compound	symmetry	case	functional	remark	result
Sc₅LaO₉	Cm, #8	ε_[010] = -0.8%, uniaxial	PBEsol	-	energy relative to the unstrained cell 0.508 meV/atom; uniaxial stress, positive in tension -1.720 GPa
GeSiC	Imm2, #44	ε_[100] = +1.5%, uniaxial	optB88-vdW	-	energy relative to the unstrained cell 2.532 meV/atom; uniaxial stress, positive in tension 3.701 GPa
Al6P5As	P-4m2	-1.6% uniaxial strain along [001]	GFN1-xTB (tight binding)	-	energy relative to the unstrained cell 1.087 meV/atom; uniaxial stress, positive in tension -0.987 GPa
Zn₂MgSSe₂	I4̄m2, #119	biaxially strained by +3% in the (100) plane	PET-OMAD-S (machine-learned potential)	-	energy relative to the unstrained cell 13.68 meV/atom; mean in-plane stress, positive in tension 3.190 GPa
AuRaSeF	P4/nmm, #129	(110) plane strained biaxially by -1.5%, remaining dimensions unchanged	r²SCAN	-	energy relative to the unstrained cell 3.975 meV/atom; mean in-plane stress, positive in tension -1.873 GPa
ZrMgTeO₆	P312, #149	biaxially strained by +2% in the (112̄0) plane	TM	-	energy relative to the unstrained cell 4.806 meV/atom; mean in-plane stress, positive in tension 3.338 GPa
strontium indium oxide	Pnma, #62	ε_[001] = -1.2%, uniaxial	PET-MAD-S 1.6+D3(BJ) (machine-learned potential)	-	energy relative to the unstrained cell 1.088 meV/atom; uniaxial stress, positive in tension -2.221 GPa
silver aluminum ditelluride	I4̄2d, #122	ε_[110] = -1.6%, uniaxial	PET-OMAD-S (machine-learned potential)	-	energy relative to the unstrained cell 1.214 meV/atom; uniaxial stress, positive in tension -0.805 GPa
AlIn₃P₃As	Amm2, #38	biaxially strained by -1.2% in the (010) plane	r²SCAN	-	energy relative to the unstrained cell 3.165 meV/atom; mean in-plane stress, positive in tension -1.705 GPa
Mg3ZnO4	P3m1	+1% uniaxial strain along [0001]	BLYP	-	energy relative to the unstrained cell 0.681 meV/atom; uniaxial stress, positive in tension 1.717 GPa
RuO2	P42/mnm	+1% uniaxial strain along [100]	GFN1-xTB (tight binding)	-	energy relative to the unstrained cell 0.464 meV/atom; uniaxial stress, positive in tension 1.269 GPa
W2OF8	C2/m	+1.2% biaxial strain in the (001) plane	r2SCAN+rVV10	-	energy relative to the unstrained cell 0.276 meV/atom; mean in-plane stress, positive in tension 0.266 GPa
ZnCdGeSe₄	I4̄, #82	ε_[100] = +1.2%, uniaxial	PBEsol	-	energy relative to the unstrained cell 0.333 meV/atom; uniaxial stress, positive in tension 0.365 GPa
AtCl3	Cmc21	+5.4% shear strain between [100] and [001]	PET-MAD-S 1.6+D3(BJ) (machine-learned potential)	doubtful: it relaxed to a cell whose proportions differ from the given one's by over 8%	energy relative to the unstrained cell 0.935 meV/atom; shear stress 0.165 GPa
ordered Sr₀.₅Ca₀.₅Sb₂	P1̄, #2	(001) plane strained biaxially by +1%, remaining dimensions unchanged	HISS	-	energy relative to the unstrained cell 1.913 meV/atom; mean in-plane stress, positive in tension 0.967 GPa
SnAg₅	P6̄2m, #189	biaxially strained by +1% in the (0001) plane	r²SCAN	doubtful	energy relative to the unstrained cell 1.833 meV/atom
3R-MoSe2	R3m	+1.2% biaxial strain in the (0001) plane	LDA	-	energy relative to the unstrained cell 3.751 meV/atom; mean in-plane stress, positive in tension 2.656 GPa
WBaF₆	Fm3̄m, #225	+2% strain along the [001] axis, no transverse cell relaxation	PBEsol	-	energy relative to the unstrained cell 3.045 meV/atom; uniaxial stress, positive in tension 1.871 GPa
Ga₂Na₂OSe₃	C2, #5	ε_[010] = -1%, uniaxial	PET-OMat-S (machine-learned potential)	-	energy relative to the unstrained cell 0.270 meV/atom; uniaxial stress, positive in tension -0.368 GPa
Pb2SSe	C2/m	-3% biaxial strain in the (001) plane	HSE12s	-	energy relative to the unstrained cell 17.80 meV/atom; mean in-plane stress, positive in tension -3.554 GPa
elemental nitrogen	P6₃/mmc, #194	ε_[112̄0] = +1.5%, uniaxial	r2SCAN+rVV10	-	energy relative to the unstrained cell -0.137 meV/atom; uniaxial stress, positive in tension 0.084 GPa
Zn₂Cd₂Se₃Te	Pm, #6	+4.5% [001]/[010] shear strain	PBEsol	-	energy relative to the unstrained cell 3.100 meV/atom; shear stress 0.831 GPa
ferroelectric LiNbO3	R3c	+1% biaxial strain in the (0001) plane	PET-OMat-S (machine-learned potential)	-	energy relative to the unstrained cell 1.389 meV/atom; mean in-plane stress, positive in tension 1.959 GPa
CsAuMgTe2	Cmme	-1.5% biaxial strain in the (010) plane	r²SCAN	-	energy relative to the unstrained cell 1.462 meV/atom; mean in-plane stress, positive in tension -0.436 GPa